compound; space group; system; functional; remark; result
monoclinic HfZr2Ti3H6; Pm; -; PBE; -; "density of states N(E) averaged over approximately E_F ± 0.4 eV 0.619 states/eV per atom; energy of mixing ΔE_mix (reference states: ZrTiH2 and HfTiH2, both in space group Pm) 1.187 meV per atom"
ordered Mg0.5Cd0.5S; -; (11-20) slab, ~8 Å slab cut parallel to {110} of the cubic parent structure, with Se occupying the outermost S sites; PBEsol; -; calculated energy band gap 2.05 eV
monoclinic ordered Mg0.25Cd0.25Zn0.5O; P2/m; -; LDA; -; calculated energy band gap 0.58 eV
WZ aluminum arsenide(10-10) surface; -; film thickness 13.9 Å; r²SCAN; -; "average nearest-neighbor distance 2.424 Å; slab thickness d between the centres of the outermost atoms 12.03 Å; shortest interatomic distance d_min 2.345 Å"
rhombohedral ordered LaGa0.5Al0.5O3(11-20) surface; R-3; film thickness 8.1 Å; LDA; -; electron affinity (EA) 3.28 eV
tetragonal Ti2NbN3(001) surface; I4/mmm; film thickness 19.2 Å; PBE; -; density of states N(E) averaged over approximately E_F ± 0.2 eV 0.431 states/eV per atom
Cd2SbPS6; -; neutral antimony on the cadmium site in a sheet, 30-site supercell, all Δμ = 0 relative to the elemental phases; RPBE; doubtful: it includes the strain energy of another functional's geometry; formation enthalpy 1.76 eV
tetragonal Ni4CuAl5; P4/m; -; LDA; -; density of states N(E) averaged over approximately E_F ± 0.4 eV 0.364 states/eV per atom
hexagonal hafnium nitride(11-20) surface; P63/mmc; film thickness 9.4 Å; LDA; doubtful: it includes the strain energy of another functional's geometry; surface energy σ 3.09 J/m^2
trigonal TiSiC2(11-20) surface; P3m1; film thickness 8.1 Å; HSE06; -; calculated energy band gap 1.78 eV
trigonal Ti3Ta3Al2C4; P3m1; vanadium dopant on a titanium site (site 1 of 3), 11.1% V substitution; r²SCAN; -; density of states N(E) averaged over approximately E_F ± 0.4 eV 0.363 states/eV per atom
monoclinic W4TaMo3; Pm; -; PBE; -; cell volume per atom 16.6 Å³/atom
trigonal TiZr2N3; P-3m1; -; PBE; -; density of states N(E) averaged over approximately E_F ± 0.4 eV 0.362 states/eV per atom
pyrite copper disulfide(001) surface; -; film thickness 8.6 Å; LDA; -; work function 5.38 eV
hexagonal ThCd3; P63/mmc; -; PET-MAD-S 1.6 (machine-learned potential); -; "elastic stiffness constant C11 7.43 GPa; elastic stiffness constant C12 160.2 GPa; elastic stiffness constant C13 57.29 GPa; elastic stiffness constant C33 121.2 GPa; elastic stiffness constant C44 17.44 GPa"
trigonal In2AlPAs2; P3m1; -; PBE; -; "speed of sound (shear waves, polycrystal) 2.632 km s⁻¹; Debye temperature Θ_D from the average sound velocity 293.1 K"